Task: estimate the r²SCAN result for Pd12AgB4 (Im-3).
Answer: average volume per atom 13.8 Å^3/atom

Q: What does r²SCAN give for La4ZnAl3 (P4/mmm)?
A: The Al 3p electron count per atom (filled states) is 1.9 and the occupied Al 3p band center relative to the Fermi level is -1.39 eV.

Q: What does r²SCAN give for Fe2TiIn (P4/mmm)?
A: The optical absorption per unit volume of a small spherical particle in water between 400 and 700 nm is 17 μm²/μm³ and the optical absorption per unit volume of a small spherical particle in water between 700 and 1350 nm is 5.4 μm²/μm³.

Task: estimate the r2SCAN+U result for MgMn2F6 (P42/mnm).
Answer: enthalpy of formation -3.25 eV per atom

Q: What does r²SCAN give for HfWZn4 (F-43m)?
A: The unscreened intraband plasma energy is 2.70 eV, the lowest plasmon energy is 16.70 eV, the total solar absorptance of an opaque surface is 47 %, the luminous transmittance T_lum for a 10 nm thin film is 25 % and the interband ε_2 averaged over 800–2500 nm is 42.

Task: estimate the r²SCAN result for Sr2GaNbO6 (C2/m).
Answer: average volume per atom 12.3 Å^3/atom

Q: What does r²SCAN give for Tb3Ni7B2 (P63/mmc)?
A: The electronic density of states at the Fermi level N(E_F) is 0.46 per eV per atom.

Q: What does r²SCAN give for CaFeCoC2 (I-4m2)?
A: The electronic density of states at the Fermi level N(E_F) is 0.40 per eV per atom.